Simulation summary

[DFT (PBEsol)] KNa2Au3SbP in No. 160: B_0 = 32 GPa